| Formula | Space group | Functional | Remark | Orientationally averaged effective hole mass (harmonic average) [m₀] |
|---|---|---|---|---|
| Y2AlInO6 | P21/c | r²SCAN | doubtful | 2.537 |